{"formula": "Bi2S3", "sg": "R-3m", "case": "-1.5% biaxial strain in the (0001) plane", "xc": "rev-vdW-DF2", "energy relative to the unstrained structure [meV/atom]": 3.728, "mean in-plane stress (negative in compression) [GPa]": -1.500}